Calculations on K2Pd3S4 (Fddd) with r2SCAN yield a conduction-band effective mass of 1.10 m₀.
Calculations on NpBr2Cl3 (Imm2) with r²SCAN+rVV10 yield an electron effective mass m_e* along the c direction of 7.0 m₀, a m_e* along b of 16 m₀ and an electron effective mass along [100] of 29 m₀.
Calculations on CuHgPu2O8 (Pm) with r²SCAN shifted to the HSE06 gap yield a static refractive index n(0) of 2.49, an optical dielectric constant of 6.19, a RI at 589 nm of 2.84, a Δn(λ → ∞) of 0.379, a birefringence Δn at 589 nm of 0.790 and a direct-transition absorption onset at α = 1 × 10⁴ cm⁻¹ of 2.41 eV.
With r2SCAN, we obtain for Sc2Cu3Ga (Fmmm) a bare intraband plasma frequency ħω_p of 4.49 eV, a smallest principal Drude plasma energy ħω_p of 4.00 eV, a lowest plasmon energy ħω_pl of 13.35 eV, a −Re(ε)/Im(ε) at a wavelength of 633 nm of 0.80, a solar absorptance α_s (opaque) of 36 % and a visible light transmittance of a 10 nm film of 40 %.
With r²SCAN+rVV10, we obtain for ZnIrCl6 (C2) a mean Bader effective charge Q_B of Zn of 1.21 e, a mean Bader effective charge Q_B of Ir of 1.22 e and a mean Bader effective charge Q_B of Cl of -0.40 e.
Calculations on EuRhF6 (Fm-3m) with r2SCAN yield a calculated bandgap energy of 0.12 eV.
With r2SCAN, we obtain for YCu12 (I4/mmm) a density of states at the Fermi level of 0.36 per eV per atom.
With r2SCAN, we obtain for Cs2KMgF6 (Fm-3m) a magnitude of the K quadrupole coupling constant of 0.012 MHz, a highest K NQR frequency of 0.006 MHz, an electric field gradient (EFG) V_zz at magnesium nuclei of 0.00 ×10²¹ V/m², an electric field gradient (EFG) V_zz at fluorine nuclei of -2.65 ×10²¹ V/m² and a F-site field-gradient asymmetry parameter of 0.65.